First-principles data

1. tetragonal BaBr2F8 [#82], chlorine substitutional on fluorine (Cl_F) (site 2 of 4), 1 in every 32 substituted: HSE06 calculated width of the largest electronic gap close to EF 4.772 eV, calculated E_LUMO − E_HOMO 4.772 eV
2. monoclinic PbCdBr2I2 [#12], two-dimensional crystal, 4-layer stack: LDA VBM depth below vacuum 6.58 eV
3. FeSi-type RuSi [#198], platinum substitutional on silicon (Pt_Si), 1 in every 16 substituted: LDA (remark: doubtful: it includes the strain energy of another functional's geometry) substitutional energy 2.96 eV
4. orthorhombic ZrAuGa(110) surface [#62], 6.9 Å thick: HSE06 work function 4.11 eV
5. Zr3PdAu2Zn3 [P-62m], (10-10) surface, 19.3 Å film: HSE06 calculated bandgap 0.00 eV
6. trigonal Nb4V2Mo3(0001) surface [#164], 16.3 Å thick: LDA electronic DOS in a window of about ±0.2 eV centered on the Fermi energy 0.919 states/eV per atom
7. orthorhombic Y2Au4Zn5 [#69], neutral zinc vacancy (V_Zn) (site 1 of 3), 33-site supercell: r2SCAN electronic DOS in a window of about ±0.4 eV centered on the Fermi energy 0.357 states/eV per atom
8. orthorhombic SrZrCu10 [#47], neutral copper vacancy (V_Cu) (site 2 of 5), 24-site supercell: PBEsol electronic DOS in a window of about ±0.4 eV centered on the Fermi energy 0.551 states/eV per atom
9. tetragonal CaRu4Ge6(100) surface [#121], 9.7 Å thick: PBEsol average nearest-neighbour interatomic distance 2.486 Å, distance between the top and bottom atomic planes of the slab 9.052 Å, shortest nearest-neighbor distance 2.372 Å
10. monoclinic ordered Sn0.2Si0.8 [#8], neutral tin on the silicon site (Sn_Si) (site 4 of 5), 30-site supercell: HSE06 calculated width of the largest electronic gap close to EF 0.613 eV, calculated E_LUMO − E_HOMO 0.613 eV
11. tetragonal SrMg2PtIn [#107], neutral magnesium on the platinum site (Mg_Pt), 25-site supercell: r2SCAN average outward breathing displacement of the defect's nearest neighbours 0.198 Å, maximum change in position of a host atom 0.217 Å
12. monoclinic As4O2Se3S [#8]: DSH calculated bandgap 1.58 eV
13. orthorhombic MgMnHfSe4 [#74], neutral hafnium vacancy (V_Hf), 28-atom cell, chemical potentials of the pure elements: r2SCAN (remark: doubtful: it includes the strain energy of another functional's geometry) formation energy E_f 6.61 eV
14. monoclinic Hf2ZrS2Se4 [#12], two-dimensional crystal, 2-layer stack: rVV10 cleaving energy 0.39 J m⁻²
15. In2Sb2S3Te3 [R3m], Zn substituting for In (next to 6 S), 12.5% Zn: vdW-DF-cx calculated E_LUMO − E_HOMO 0.000 eV
16. Ba2MgO3 [C2/c], As substituting for O (site 1 of 4), 1 in 12: r²SCAN+D3(BJ)-ATM (remark: doubtful) total magnetic moment per cell 0.500 Bohr magnetons, maximum site-projected spin moment 0.210 Bohr magnetons
17. orthorhombic BaNCOI(001) surface [#62], 11.8 Å thick: HSE06 EA 1.42 eV
18. monoclinic Zr3Cr2N5 [#12]: r²SCAN+rVV10 electronic DOS in a window of about ±0.4 eV centered on the Fermi energy 0.347 states/eV per atom, degree of spin polarisation around EF 9.96 %, maximum site-projected spin moment 2.469 Bohr magnetons
19. tetragonal U2W [#139], neutral uranium vacancy (V_U), 27-site supercell: r2SCAN electronic DOS in a window of about ±0.4 eV centered on the Fermi energy 1.923 states/eV per atom
20. Ag2CrO2 [P-3m1], (10-10) surface, 7.6 Å film: PBEsol+U (remark: doubtful: it includes the strain energy of another functional's geometry) γ_surf 1.17 J m⁻²
21. L10 CoNi [P4/mmm], (110) surface, 8.6 Å film: r2SCAN total magnetic moment per atom 1.33 μ_B/atom
22. monoclinic Mo3S2Se3Te [#8], two-dimensional crystal, 2-layer stack: rev-vdW-DF2 (remark: doubtful) VBM depth below vacuum 4.30 eV
23. double perovskite Ba2YbNbO6, sulfur substitutional on oxygen (S_O), 1 in every 18 substituted: SevenNet-l3i5 (machine-learned potential) substitutional energy 2.15 eV
24. SrPdRuGe2 [I-4m2], neutral Ru vacancy, 25-atom cell, from the pure elements: WC (remark: doubtful: it includes the strain energy of another functional's geometry) formation energy E_f 1.01 eV